Relaxed structures from a DFT study of interstitial H near the interface of SiO2 on Si(110)

They can include metastable forms and reference structures, such as a clean host or a free molecule. Learned potentials proposed many of the starting structures, and made any amorphous part.

A periodic cell (H7O73Si152, charge -1), relaxed in r2SCAN:
232
Lattice="10.8886 0 0 0 11.5491 0 -0.1241 0.8352 31.0585" pbc="T T T"
Si 1.521 4.086 0.531
Si 1.508 0.312 0.61
Si 7.932 2.15 0.622
Si 7.965 6.076 0.628
Si 2.865 6.037 0.676
Si 1.44 7.893 0.661
Si 2.729 9.862 0.699
Si 6.631 0.202 0.829
Si 2.913 2.195 0.766
Si 6.678 4.126 0.839
Si 8.075 9.92 0.799
Si 6.692 8.028 0.852
Si 9.505 2.191 2.429
Si 0.032 4.107 2.431
Si 9.522 6.032 2.44
Si 0.017 0.29 2.487
Si -0.003 7.95 2.536
Si 9.544 9.9 2.614
Si 4.072 6.032 2.692
Si 3.997 9.876 2.687
Si 5.351 0.241 2.759
Si 4.057 2.2 2.786
Si 5.406 4.112 2.775
Si 5.386 7.985 2.769
Si 8.187 2.186 4.446
Si 1.296 0.272 4.502
Si 1.289 4.118 4.471
Si 8.191 6.033 4.45
Si 1.299 7.955 4.515
Si 6.819 0.262 4.573
Si 2.639 2.197 4.613
Si 6.838 4.112 4.592
Si 2.656 6.035 4.551
Si 6.829 7.961 4.594
Si 2.639 9.887 4.573
Si 8.183 9.891 4.55
Si 9.5 2.186 6.416
Si 10.851 4.116 6.422
Si 9.497 6.041 6.422
Si 5.425 0.266 6.476
Si 10.857 0.265 6.451
Si 4.057 2.193 6.49
Si 5.434 4.112 6.484
Si 4.058 6.032 6.456
Si 5.426 7.959 6.488
Si 10.858 7.959 6.453
Si 4.055 9.888 6.466
Si 9.507 9.887 6.484
Si 1.343 0.262 8.376
Si 6.772 0.263 8.402
Si 2.7 2.19 8.405
Si 8.136 2.187 8.351
Si 1.335 4.114 8.353
Si 6.776 4.112 8.407
Si 2.704 6.036 8.382
Si 8.132 6.04 8.356
Si 1.343 7.959 8.367
Si 6.768 7.962 8.419
Si 2.706 9.885 8.4
Si 8.132 9.886 8.396
Si 4.052 2.188 10.329
Si 9.501 2.184 10.276
Si -0.03 4.116 10.28
Si 5.416 4.112 10.328
Si 4.056 6.037 10.314
Si 9.499 6.043 10.276
Si -0.014 7.959 10.29
Si 5.417 7.963 10.35
Si 4.053 9.885 10.341
Si 9.507 9.88 10.305
Si -0.024 11.807 10.303
Si 5.413 11.811 10.325
Si 2.676 2.185 12.238
Si 8.138 2.181 12.203
Si 1.326 4.12 12.211
Si 6.784 4.114 12.241
Si 2.694 6.043 12.23
Si 8.145 6.042 12.21
Si 1.327 7.965 12.228
Si 8.155 9.883 12.233
Si 1.326 11.801 12.242
Si 6.783 11.797 12.237
Si 6.781 7.971 12.277
Si 2.695 9.884 12.271
Si 4.069 2.17 14.13
Si 9.518 2.178 14.107
Si -0.033 4.115 14.135
Si 4.072 6.057 14.146
Si 9.5 6.057 14.127
Si 5.409 4.104 14.158
Si -0.009 7.965 14.164
Si 5.411 7.98 14.214
Si 4.027 9.887 14.233
Si 9.498 9.87 14.164
Si -0.028 11.799 14.175
Si 5.415 11.804 14.158
Si 8.21 2.183 16.042
Si 1.451 4.099 15.967
Si 8.093 6.047 16.012
Si 2.686 6.075 16.03
Si 2.755 2.151 16.064
Si 6.794 4.089 16.059
Si 8.092 9.884 16.058
Si 1.318 11.827 16.122
Si 6.787 11.831 16.07
Si 1.233 7.952 16.161
Si 6.709 7.974 16.191
Si 2.642 9.859 16.176
Si 9.525 5.973 17.842
Si 9.647 2.314 17.943
Si 0.167 4.198 17.873
Si 4.11 2.172 18.001
Si 5.443 4.103 18.003
Si 4.008 5.978 17.97
Si 9.434 9.905 17.961
Si 5.433 11.779 18.005
Si 10.747 7.952 18.126
Si -0.059 11.784 18.062
Si 5.273 7.926 18.152
Si 3.962 9.953 18.167
O 8.584 2.742 19.14
O 8.579 5.496 19.125
H 3.202 2.182 19.188
O 1.002 4.338 19.303
O 3.102 5.93 19.335
O 8.486 10.099 19.306
O 6.357 4.114 19.387
O 0.832 11.551 19.431
O 6.38 11.709 19.355
O 6.085 7.653 19.584
O 3.116 10.266 19.557
Si 7.945 4.126 19.702
Si 1.885 5.353 20.228
Si 7.412 10.837 20.24
Si 1.747 10.601 20.388
Si 0.076 7.914 20.55
O 1.036 6.559 20.833
O 1.088 9.22 20.853
Si 6.115 8.17 21.107
O 6.654 9.694 21.103
O 8.261 4.107 21.267
O 8.089 11.869 21.289
O 2.508 4.496 21.451
O 1.968 11.46 21.745
O 4.634 8.202 21.786
O 6.985 7.192 22.086
O 3.125 2.099 22.388
O 4.97 3.981 22.364
Si 3.371 3.693 22.516
Si 8.733 4.577 22.715
Si 7.713 0.815 22.779
O 6.62 1.997 22.784
O 9.196 6.132 22.799
Si 2.112 0.972 22.944
O 9.982 3.696 23.217
Si 8.126 7.267 23.248
H 0.373 7.497 23.176
O 0.735 1.674 23.442
Si 6.099 3.398 23.381
Si 4.454 8.326 23.387
O 8.428 8.863 23.436
O 9.052 1.252 23.548
H 1.028 7.531 23.525
O 7.39 4.347 23.617
O 7.029 11.157 23.577
O 3.208 9.266 23.766
Si 10.226 2.274 23.952
O 4.132 6.855 24.008
O 5.822 8.921 24.039
O 2.955 4.065 24.053
H 0.451 9.39 24.055
Si 7.237 9.699 24.191
O 2.722 11.771 24.253
O 0.809 9.994 24.71
O 5.355 3.246 24.827
O 7.842 6.849 24.818
Si 2.404 10.262 24.758
Si 3.914 3.792 25.337
Si 3.633 6.683 25.543
O 10.127 2.526 25.562
O 2.03 6.923 25.655
O 7.603 9.907 25.756
O 10.292 7.135 25.93
O 9.06 4.872 26.119
O 4.044 5.22 26.103
Si 8.81 6.471 26.06
O 3.264 2.682 26.3
O 2.884 10.039 26.297
H 6.693 12.247 26.272
O 4.381 7.841 26.376
Si 9.466 3.431 26.727
Si 0.815 7.034 26.711
Si 6.785 10.878 26.777
O 5.324 10.267 26.988
Si 4.079 9.273 27.068
O 8.135 2.784 27.405
O 8.12 7.03 27.412
O 1.375 1.299 27.57
Si 2.651 2.274 27.722
O 0.884 5.764 27.691
O 1.039 8.303 27.674
O 10.481 3.579 27.986
O 7.493 10.867 28.233
O 9.873 12.02 28.35
O 2.178 3.619 28.5
O 9.7 9.415 28.493
O 3.739 1.473 28.621
Si 0.796 4.456 28.604
O 3.851 8.889 28.63
O 7.38 4.941 28.71
Si 0.55 12.116 28.747
Si 7.456 3.342 28.766
Si 7.412 6.541 28.77
Si 0.376 9.172 28.84
O 5.932 2.827 28.85
O 5.901 7.125 28.861
O 1.124 10.609 28.922
Si 8.945 10.795 28.881
Si 4.755 7.982 29.627
Si 4.806 2.044 29.69
O 8.306 2.898 30.087
O 8.292 6.979 30.076
O 0.681 1.329 30.173
O 0.551 4.844 30.158
O 0.489 8.493 30.302
O 3.76 6.981 30.427
O 5.527 0.877 30.546
O 8.864 10.871 30.49
O 5.513 8.983 30.642
H 3.545 10.699 30.614
O 4.012 3.025 30.703
H 5.593 5.02 30.768

A periodic cell (H7O73Si152, charge +1), relaxed in HSE06:
232
Lattice="10.8886 0 0 0 11.5491 0 -0.1241 0.8352 31.0585" pbc="T T T"
Si 1.534 4.116 0.539
Si 1.495 0.321 0.657
Si 7.918 2.165 0.669
Si 2.861 6.07 0.715
Si 7.955 6.08 0.659
Si 1.425 7.912 0.75
Si 2.903 2.203 0.777
Si 2.718 9.875 0.758
Si 8.059 9.936 0.846
Si 6.617 0.214 0.867
Si 6.663 4.137 0.879
Si 6.696 8.037 0.897
Si 0.027 4.119 2.434
Si 0.005 0.306 2.523
Si 9.498 2.207 2.461
Si 9.515 6.039 2.465
Si 10.865 7.962 2.602
Si 9.54 9.918 2.646
Si 4.073 6.049 2.722
Si 3.993 9.89 2.731
Si 5.335 0.26 2.79
Si 4.046 2.218 2.8
Si 5.395 4.127 2.809
Si 5.38 8.001 2.802
Si 1.291 0.287 4.525
Si 8.18 2.202 4.47
Si 1.282 4.131 4.476
Si 8.183 6.043 4.468
Si 6.813 0.278 4.593
Si 2.629 2.212 4.626
Si 6.832 4.125 4.617
Si 2.646 6.047 4.571
Si 1.294 7.967 4.562
Si 6.829 7.973 4.616
Si 2.628 9.901 4.605
Si 8.173 9.907 4.573
Si 9.496 2.199 6.429
Si 10.843 4.129 6.425
Si 9.492 6.052 6.434
Si 5.416 0.281 6.488
Si 10.848 0.278 6.465
Si 4.052 2.207 6.496
Si 5.424 4.126 6.499
Si 4.053 6.045 6.466
Si 5.418 7.971 6.499
Si 10.845 7.971 6.489
Si 4.053 9.901 6.483
Si 9.502 9.901 6.5
Si 1.333 4.125 8.348
Si 1.341 0.275 8.379
Si 6.768 0.276 8.405
Si 2.693 2.203 8.404
Si 8.127 2.2 8.354
Si 6.771 4.125 8.413
Si 2.697 6.047 8.387
Si 8.123 6.052 8.358
Si 1.341 7.972 8.395
Si 6.765 7.974 8.421
Si 2.7 9.898 8.409
Si 8.123 9.899 8.403
Si 4.049 2.199 10.322
Si 9.498 2.196 10.268
Si -0.037 4.127 10.265
Si 5.408 4.124 10.325
Si 4.053 6.05 10.311
Si 9.497 6.054 10.269
Si -0.025 7.973 10.313
Si 5.41 7.975 10.344
Si 4.052 9.897 10.339
Si 9.503 9.895 10.306
Si -0.032 11.82 10.295
Si 5.407 11.822 10.321
Si 2.667 2.196 12.22
Si 8.133 2.193 12.186
Si 1.321 4.131 12.189
Si 6.784 4.126 12.226
Si 2.686 6.052 12.22
Si 8.139 6.054 12.191
Si 1.328 7.976 12.248
Si 8.15 9.895 12.227
Si 1.322 11.813 12.224
Si 6.784 11.81 12.223
Si 6.782 7.982 12.26
Si 2.688 9.898 12.261
Si 4.066 2.182 14.102
Si 9.514 2.187 14.082
Si -0.038 4.122 14.104
Si 5.401 4.112 14.129
Si 4.075 6.068 14.12
Si 9.493 6.059 14.106
Si 5.409 11.818 14.13
Si -0.03 7.975 14.178
Si 5.407 7.993 14.183
Si 4.032 9.9 14.206
Si 9.49 9.889 14.162
Si -0.031 11.811 14.15
Si 1.457 4.105 15.921
Si 2.768 2.165 16.038
Si 8.196 2.19 16.005
Si 6.779 4.087 16.024
Si 8.056 6.05 15.961
Si 2.709 6.065 16.017
Si 8.061 9.903 16.039
Si 6.765 11.848 16.043
Si 1.295 7.966 16.138
Si 1.333 11.848 16.077
Si 6.691 7.984 16.161
Si 2.667 9.894 16.158
Si 0.158 4.189 17.805
Si 9.485 5.931 17.775
Si 9.63 2.323 17.891
Si 9.416 9.981 17.928
Si 4.11 2.18 17.98
Si 5.454 4.097 17.971
Si 4.029 5.968 17.951
Si 10.657 7.962 17.971
Si -0.04 11.823 17.997
Si 5.439 11.793 17.988
Si 5.277 7.932 18.122
Si 3.976 9.964 18.15
O 8.606 2.745 19.117
O 8.596 5.494 19.104
H 3.207 2.199 19.17
O 0.977 4.332 19.246
O 3.11 5.894 19.316
O 8.583 10.18 19.347
O 6.413 11.717 19.318
O 6.371 4.111 19.351
O 0.836 11.587 19.383
O 6.134 7.677 19.534
O 3.096 10.248 19.541
Si 7.952 4.12 19.669
Si 1.884 5.302 20.166
Si 0.261 7.888 20.244
Si 7.445 10.891 20.232
Si 1.726 10.624 20.323
O 1.04 6.549 20.753
O 1.018 9.237 20.766
H 9.833 7.89 20.909
Si 6.207 8.182 21.05
O 6.721 9.707 21.064
O 8.252 4.107 21.235
O 8.036 11.936 21.321
O 2.431 4.453 21.422
O 1.871 11.393 21.745
O 4.748 8.195 21.778
O 7.105 7.222 22.015
O 4.872 3.908 22.339
O 3.005 2.043 22.385
Si 3.278 3.635 22.486
Si 8.666 4.579 22.692
Si 7.629 0.797 22.826
O 9.217 6.107 22.794
Si 1.941 0.956 22.902
O 6.527 1.966 22.897
Si 8.172 7.26 23.245
O 0.566 1.665 23.339
O 9.853 3.669 23.259
Si 6.013 3.409 23.385
Si 4.629 8.379 23.366
O 8.566 8.839 23.442
O 7.281 4.399 23.537
O 6.985 11.063 23.543
O 8.936 1.214 23.659
H 0.75 9.312 23.668
O 3.656 9.597 23.733
Si 10.111 2.259 23.984
O 2.85 4.03 24.012
O 3.993 6.999 23.977
O 6.042 8.714 24.067
Si 7.361 9.657 24.198
O 2.386 11.757 24.284
O 1.209 9.285 24.515
Si 2.568 10.238 24.717
O 5.272 3.356 24.838
O 7.863 6.832 24.803
H 1.602 7.957 24.984
Si 3.79 3.797 25.312
Si 3.589 6.743 25.507
O 10.112 2.516 25.59
O 1.897 7.133 25.571
O 7.728 9.939 25.742
O 3.803 5.263 26.043
O 10.245 7.099 26.018
O 9.012 4.845 26.124
Si 8.746 6.433 26.092
H 6.74 12.252 26.235
O 3.198 2.679 26.289
O 2.899 10.015 26.278
O 4.314 7.826 26.407
Si 6.846 10.885 26.739
Si 9.459 3.426 26.762
Si 0.725 7.027 26.828
O 5.38 10.235 26.832
Si 4.125 9.296 27.079
O 8.048 7.01 27.419
O 8.158 2.776 27.468
O 1.379 1.263 27.611
O 1.087 5.693 27.587
Si 2.658 2.232 27.74
O 0.991 8.261 27.785
O 10.509 3.648 27.975
O 7.488 10.863 28.215
O 9.873 12.002 28.376
O 2.204 3.567 28.532
O 9.675 9.412 28.548
O 3.786 1.45 28.589
Si 0.862 4.448 28.606
O 3.922 8.968 28.635
O 7.348 4.937 28.717
Si 7.454 3.344 28.818
Si 7.37 6.532 28.807
Si 0.543 12.098 28.795
O 5.94 2.814 28.88
O 5.864 7.125 28.88
Si 0.334 9.176 28.946
Si 8.92 10.8 28.916
O 1.113 10.588 28.955
Si 4.81 2.027 29.709
Si 4.759 8.017 29.666
O 8.307 2.932 30.137
O 0.617 4.929 30.119
O 8.259 6.973 30.093
O 0.674 1.31 30.21
O 3.712 7.06 30.434
O 0.448 8.514 30.398
O 8.808 10.892 30.509
O 5.527 0.872 30.573
O 3.982 2.996 30.696
O 5.539 8.996 30.669
H 3.522 10.695 30.663
H 5.577 5.027 30.805

A periodic cell (H7O73Si152, charge +1), relaxed in HSE06:
232
Lattice="10.8886 0 0 0 11.5491 0 -0.1241 0.8352 31.0585" pbc="T T T"
Si 1.51 0.306 0.637
Si 7.926 2.156 0.648
Si 1.523 4.08 0.554
Si 7.956 6.075 0.65
Si 2.862 6.035 0.69
Si 1.44 7.89 0.684
Si 2.728 9.858 0.727
Si 2.91 2.191 0.792
Si 8.058 9.921 0.815
Si 6.624 0.208 0.85
Si 6.673 4.127 0.865
Si 6.684 8.026 0.872
Si 9.505 2.191 2.445
Si 0.025 4.107 2.444
Si 0.01 0.288 2.503
Si 9.519 6.031 2.455
Si -0.01 7.949 2.554
Si 9.541 9.9 2.621
Si 4.071 6.03 2.705
Si 3.995 9.874 2.71
Si 5.344 0.24 2.779
Si 4.06 2.199 2.805
Si 5.401 4.113 2.796
Si 5.378 7.983 2.786
Si 1.294 0.272 4.508
Si 8.184 2.186 4.452
Si 1.286 4.118 4.476
Si 8.188 6.033 4.457
Si 1.297 7.954 4.528
Si 6.821 0.26 4.58
Si 2.632 2.197 4.621
Si 6.84 4.112 4.603
Si 2.65 6.034 4.556
Si 6.831 7.96 4.601
Si 2.632 9.887 4.586
Si 8.181 9.889 4.555
Si 10.852 0.264 6.45
Si 9.5 2.185 6.413
Si 10.846 4.116 6.42
Si 9.497 6.04 6.422
Si 5.422 0.266 6.473
Si 4.058 2.193 6.488
Si 5.429 4.113 6.484
Si 4.059 6.033 6.451
Si 5.423 7.959 6.487
Si 10.852 7.958 6.462
Si 4.057 9.887 6.466
Si 9.507 9.886 6.484
Si 8.132 2.188 8.338
Si 1.337 4.113 8.341
Si 8.128 6.04 8.346
Si 1.345 0.262 8.365
Si 6.773 0.263 8.39
Si 2.698 2.19 8.396
Si 6.776 4.112 8.399
Si 2.703 6.035 8.371
Si 1.347 7.96 8.371
Si 6.77 7.962 8.412
Si 2.704 9.886 8.393
Si 8.128 9.886 8.389
Si 4.054 2.187 10.313
Si 9.504 2.185 10.252
Si -0.031 4.116 10.259
Si 5.413 4.112 10.312
Si 4.059 6.038 10.293
Si 9.501 6.042 10.259
Si -0.022 7.962 10.289
Si 5.416 7.963 10.337
Si 4.058 9.885 10.323
Si 9.508 9.884 10.294
Si -0.025 11.809 10.283
Si 5.412 11.811 10.306
Si 2.676 2.186 12.215
Si 8.138 2.183 12.169
Si 1.328 4.12 12.184
Si 6.786 4.113 12.216
Si 2.694 6.04 12.203
Si 8.141 6.042 12.182
Si 1.338 7.965 12.217
Si 2.696 9.888 12.247
Si 8.153 9.884 12.216
Si 1.329 11.803 12.214
Si 6.788 11.799 12.207
Si 6.785 7.972 12.259
Si 4.069 2.17 14.102
Si 9.516 2.178 14.066
Si -0.031 4.108 14.101
Si 5.409 4.101 14.124
Si 9.497 6.044 14.096
Si 4.085 6.057 14.099
Si -0.034 7.965 14.135
Si -0.027 11.805 14.137
Si 5.418 11.808 14.116
Si 5.419 7.982 14.194
Si 4.04 9.891 14.193
Si 9.493 9.882 14.152
Si 1.461 4.083 15.924
Si 2.781 2.147 16.047
Si 8.196 2.185 15.986
Si 6.782 4.082 16.027
Si 2.72 6.038 15.994
Si 8.068 6.044 15.96
Si 8.069 9.89 16.037
Si 6.773 11.84 16.028
Si 1.332 7.957 16.061
Si 2.673 9.903 16.146
Si 1.32 11.842 16.074
Si 6.694 7.975 16.19
Si 0.178 4.146 17.822
Si 9.493 5.875 17.781
Si 10.6 7.961 17.827
Si 9.603 2.318 17.883
Si 4.034 5.957 17.926
Si 4.129 2.166 17.991
Si 5.466 4.092 17.983
Si 9.395 10.001 17.953
Si -0.049 11.84 18.005
Si 5.466 11.782 17.979
Si 3.982 9.973 18.135
Si 5.262 7.925 18.156
O 8.578 2.753 19.096
O 8.6 5.5 19.112
H 3.231 2.179 19.184
O 0.983 4.262 19.28
O 3.068 5.892 19.27
O 6.454 11.668 19.287
O 6.371 4.135 19.366
O 8.562 10.061 19.372
O 0.842 11.651 19.383
O 3.096 10.289 19.52
O 6.029 7.654 19.602
Si 7.952 4.124 19.691
Si 0.722 7.913 19.879
Si 1.907 5.24 20.163
Si 1.756 10.72 20.324
Si 7.432 10.825 20.251
O 1.028 6.563 20.645
O 1.024 9.26 20.641
Si 6.064 8.178 21.129
O 6.644 9.685 21.076
O 8.305 4.097 21.236
O 8.077 11.873 21.289
O 2.456 4.525 21.471
O 1.887 11.428 21.745
O 4.584 8.246 21.796
O 6.93 7.197 22.096
O 3.017 2.09 22.303
O 4.907 3.942 22.327
Si 3.32 3.661 22.517
Si 8.701 4.595 22.701
O 9.144 6.163 22.736
Si 7.679 0.824 22.779
O 6.589 2.005 22.753
Si 2.034 0.976 22.939
H 0.698 8.076 23.075
O 9.932 3.724 23.248
H 0.485 7.382 23.231
Si 8.066 7.258 23.274
O 0.664 1.683 23.413
Si 6.054 3.399 23.352
Si 4.413 8.355 23.41
O 8.382 8.851 23.419
O 7.324 4.384 23.541
O 6.992 11.153 23.544
O 9 1.279 23.554
O 3.185 9.313 23.778
Si 10.174 2.292 23.972
O 2.914 4.009 24.046
O 4.068 6.881 23.996
O 5.802 8.918 24.032
Si 7.21 9.708 24.185
O 2.681 11.801 24.229
O 0.785 10.144 24.661
O 5.325 3.253 24.795
O 7.841 6.826 24.831
Si 2.386 10.302 24.786
H 0.327 9.327 24.858
Si 3.887 3.779 25.336
Si 3.587 6.69 25.537
O 10.097 2.529 25.574
O 1.986 6.919 25.663
O 7.603 9.929 25.731
O 10.28 7.144 25.945
O 9.058 4.871 26.132
O 4.008 5.221 26.062
Si 8.802 6.465 26.092
O 3.26 2.672 26.307
O 2.887 10.047 26.302
H 6.68 12.251 26.273
O 4.346 7.84 26.363
Si 0.797 7.022 26.749
Si 9.455 3.433 26.756
Si 6.786 10.883 26.775
O 5.332 10.249 26.962
Si 4.082 9.27 27.074
O 8.128 2.793 27.434
O 8.109 7.028 27.43
O 1.382 1.295 27.599
Si 2.654 2.274 27.74
O 0.863 5.768 27.728
O 1.017 8.313 27.677
O 10.485 3.58 27.994
O 7.506 10.863 28.216
O 9.881 12.015 28.377
O 2.18 3.629 28.491
O 9.702 9.417 28.52
O 3.751 1.488 28.63
Si 0.795 4.448 28.628
O 3.866 8.888 28.631
O 7.378 4.946 28.724
Si 7.45 3.351 28.798
Si 7.402 6.542 28.795
Si 0.556 12.11 28.775
O 5.93 2.839 28.881
O 5.893 7.122 28.872
Si 0.374 9.174 28.868
O 1.129 10.604 28.94
Si 8.943 10.796 28.898
Si 4.752 7.979 29.643
Si 4.803 2.055 29.714
O 8.3 2.915 30.117
O 8.277 6.977 30.099
O 0.692 1.315 30.2
O 0.56 4.825 30.18
O 0.499 8.492 30.321
O 3.746 6.989 30.437
O 8.828 10.87 30.499
O 5.521 0.891 30.571
H 3.549 10.694 30.648
O 3.996 3.026 30.721
O 5.51 8.972 30.661
H 5.586 5.018 30.796

A periodic cell (H7O73Si152, net moment 1 μB), relaxed in HSE06:
232
Lattice="10.8886 0 0 0 11.5491 0 -0.1241 0.8352 31.0585" pbc="T T T"
Si 1.527 4.086 0.549
Si 1.513 0.308 0.644
Si 7.93 2.157 0.656
Si 2.868 6.04 0.695
Si 7.96 6.078 0.656
Si 1.442 7.893 0.692
Si 2.731 9.86 0.737
Si 2.913 2.195 0.793
Si 8.062 9.925 0.821
Si 6.626 0.21 0.857
Si 6.677 4.129 0.873
Si 6.686 8.029 0.875
Si 0.031 4.11 2.445
Si 0.015 0.291 2.51
Si 9.508 2.194 2.454
Si 9.522 6.034 2.462
Si -0.005 7.952 2.564
Si 9.544 9.903 2.628
Si 4.073 6.034 2.712
Si 3.998 9.877 2.719
Si 5.348 0.244 2.787
Si 4.061 2.204 2.809
Si 5.405 4.116 2.803
Si 5.383 7.987 2.792
Si 1.297 0.275 4.518
Si 8.188 2.189 4.463
Si 1.289 4.121 4.481
Si 8.193 6.036 4.466
Si 1.3 7.958 4.54
Si 6.824 0.264 4.59
Si 2.637 2.201 4.629
Si 6.842 4.115 4.612
Si 2.655 6.037 4.566
Si 6.834 7.963 4.609
Si 2.636 9.89 4.597
Si 8.185 9.893 4.563
Si 9.503 2.189 6.425
Si 10.851 4.119 6.429
Si 9.5 6.043 6.432
Si 5.426 0.269 6.485
Si 10.857 0.268 6.461
Si 4.061 2.196 6.497
Si 5.434 4.116 6.495
Si 4.061 6.036 6.463
Si 5.427 7.962 6.496
Si 10.857 7.961 6.476
Si 4.06 9.891 6.478
Si 9.51 9.89 6.494
Si 1.348 0.265 8.377
Si 6.776 0.266 8.405
Si 2.703 2.194 8.407
Si 8.137 2.191 8.353
Si 1.341 4.117 8.353
Si 6.78 4.116 8.412
Si 2.708 6.039 8.385
Si 8.133 6.044 8.358
Si 1.35 7.963 8.388
Si 6.773 7.965 8.422
Si 2.709 9.889 8.407
Si 8.133 9.889 8.4
Si 4.058 2.191 10.326
Si 9.507 2.188 10.269
Si -0.027 4.12 10.272
Si 5.418 4.116 10.327
Si 4.062 6.042 10.311
Si 9.505 6.046 10.272
Si -0.015 7.965 10.311
Si 5.421 7.967 10.349
Si 4.061 9.888 10.339
Si 9.512 9.886 10.305
Si -0.021 11.812 10.296
Si 5.417 11.814 10.323
Si 2.679 2.189 12.226
Si 8.143 2.186 12.189
Si 1.332 4.124 12.198
Si 6.791 4.118 12.231
Si 2.699 6.045 12.222
Si 8.148 6.047 12.197
Si 1.338 7.969 12.248
Si 8.16 9.887 12.229
Si 1.332 11.805 12.228
Si 6.792 11.802 12.226
Si 6.789 7.975 12.271
Si 2.7 9.89 12.265
Si 4.072 2.174 14.112
Si 9.525 2.182 14.085
Si -0.025 4.115 14.116
Si 5.411 4.104 14.138
Si 4.086 6.061 14.124
Si 9.504 6.053 14.111
Si 5.42 11.812 14.137
Si -0.018 7.968 14.18
Si 5.42 7.986 14.203
Si 4.041 9.894 14.214
Si 9.501 9.881 14.162
Si -0.021 11.806 14.154
Si 1.465 4.096 15.939
Si 8.212 2.189 16.011
Si 6.792 4.084 16.033
Si 8.073 6.045 15.971
Si 2.717 6.058 16.017
Si 8.077 9.897 16.041
Si 6.785 11.845 16.044
Si 2.776 2.154 16.052
Si 1.302 7.959 16.143
Si 1.329 11.839 16.09
Si 6.705 7.979 16.187
Si 2.67 9.889 16.162
Si 0.179 4.183 17.837
Si 9.503 5.926 17.788
Si 9.64 2.322 17.907
Si 4.038 5.965 17.95
Si 9.417 9.961 17.942
Si 4.129 2.171 17.99
Si 5.467 4.095 17.984
Si 10.671 7.956 17.982
Si -0.043 11.816 18.022
Si 5.459 11.784 17.987
Si 5.276 7.929 18.153
Si 3.985 9.969 18.15
O 8.604 2.751 19.117
O 8.596 5.499 19.103
H 3.227 2.186 19.178
O 1.002 4.322 19.273
O 3.113 5.897 19.304
O 8.541 10.095 19.337
O 6.425 11.688 19.316
O 6.38 4.115 19.363
O 0.86 11.611 19.384
O 3.126 10.295 19.532
O 6.068 7.659 19.59
Si 7.962 4.126 19.688
Si 1.906 5.311 20.188
Si 7.432 10.836 20.242
Si 0.283 7.915 20.261
Si 1.76 10.662 20.34
O 1.047 6.56 20.739
O 1.056 9.263 20.72
H 9.854 7.926 20.921
Si 6.105 8.174 21.116
O 6.67 9.687 21.083
O 8.292 4.114 21.243
O 8.079 11.878 21.292
O 2.479 4.508 21.453
O 1.928 11.447 21.732
O 4.63 8.222 21.793
O 6.974 7.196 22.089
O 3.053 2.093 22.347
O 4.929 3.947 22.342
Si 3.334 3.673 22.511
Si 8.713 4.58 22.708
Si 7.691 0.813 22.784
O 6.596 1.991 22.782
O 9.169 6.139 22.789
Si 2.058 0.967 22.935
O 9.943 3.696 23.237
Si 8.092 7.251 23.279
H 0.651 7.501 23.262
O 0.684 1.667 23.427
Si 6.066 3.392 23.366
Si 4.449 8.336 23.398
O 8.416 8.842 23.443
O 9.014 1.256 23.566
O 7.345 4.363 23.566
O 7.011 11.139 23.555
O 3.221 9.295 23.764
Si 10.19 2.273 23.969
O 2.927 4.036 24.045
O 4.096 6.87 24.003
O 5.83 8.9 24.041
Si 7.235 9.695 24.193
O 2.685 11.784 24.241
H 0.455 9.2 24.365
O 0.809 10.043 24.653
O 5.332 3.257 24.812
O 7.835 6.829 24.841
Si 2.404 10.274 24.761
Si 3.889 3.787 25.333
Si 3.6 6.691 25.537
O 10.106 2.525 25.574
O 1.999 6.94 25.653
O 7.612 9.921 25.744
O 10.284 7.127 25.948
O 9.051 4.865 26.137
O 4.004 5.222 26.078
Si 8.803 6.46 26.09
O 3.256 2.679 26.304
O 2.899 10.04 26.289
H 6.685 12.248 26.271
O 4.359 7.834 26.373
Si 0.805 7.03 26.737
Si 9.463 3.429 26.752
Si 6.792 10.88 26.776
O 5.339 10.249 26.975
Si 4.087 9.269 27.069
O 8.142 2.788 27.445
O 8.118 7.022 27.438
O 1.39 1.293 27.606
Si 2.661 2.275 27.737
O 0.894 5.764 27.707
O 1.019 8.302 27.693
O 10.494 3.587 27.991
O 7.51 10.871 28.221
O 9.888 12.016 28.384
O 2.188 3.623 28.501
O 9.703 9.418 28.532
O 3.762 1.49 28.627
Si 0.808 4.455 28.618
O 3.87 8.89 28.63
O 7.383 4.944 28.737
Si 7.463 3.349 28.805
Si 7.41 6.54 28.8
Si 0.564 12.107 28.779
O 5.943 2.836 28.892
O 5.9 7.122 28.882
Si 0.376 9.171 28.872
O 1.133 10.601 28.946
Si 8.946 10.799 28.902
Si 4.757 7.983 29.643
Si 4.809 2.054 29.716
O 8.31 2.916 30.127
O 8.283 6.977 30.106
O 0.697 1.312 30.206
O 0.572 4.84 30.17
O 0.498 8.498 30.332
O 3.752 6.996 30.443
O 8.829 10.878 30.504
O 5.522 0.89 30.578
O 4 3.025 30.724
O 5.515 8.976 30.662
H 3.55 10.696 30.656
H 5.589 5.019 30.804
